Calculated properties

| Compound | Case | Method | Remark | Vertical CTL (+2 → +1) referenced to the Si VBM [eV] | Lattice relaxation energy following the vertical +2 → +1 transition [eV] | ΔQ between the relaxed geometries of charge states +2 and +1 [amu^½ Å] |
|---|---|---|---|---|---|---|
| a Si vacancy near the interface of HfO2/SiO2 on Si(110) | 2.7 Å into the Si from interface 4, the lower (110) face of Si against SiO2, at a site bonded to 4 Si | HSE06 hybrid DFT | one site in one model; one charge is only metastable; a nearby site is lower; a lower state of another sort isn't counted; not converged with the cell's size; this method missed its lab check | 0.19 | 0.20 | 2.0 |